Calculated properties

Crystal	Symmetry	Theory	Computed band gap [eV]	experimental value
rock-salt BaO	Fm-3m	HSE06 hybrid DFT	3.25	band gap = 4.2 eV (single crystal)